Simulation summary

crystal; space group; case; functional; remark; net moment [μB/atom]
NiTiCl₆; #162; -; vdW-DF-cx; -; 0.2
CrRbSe₂; #166; -; DFT (PBEsol); -; 0.8
Nb₃MnSi₂Sn₂; #187; fixed Nb₃TiSi₂Sn₂ cell; DFT (r2SCAN); -; 0.3
trirutile Cr₂TeO₆; -; FM spin arrangement; WC; -; 0.7
TaInCr₂O₆; #146; -; DFT (LDA); -; 0.2
RhCo; #62; -; r2SCAN+rVV10; -; 1.5
Mn₂SiSe₄; #121; -; DFT (r2SCAN); doubtful: it relaxed to a cell whose proportions differ from the given one's by over 8%; 0.0
Pd8Ni3Pt; P1; -; DFT (PBEsol); -; 0.5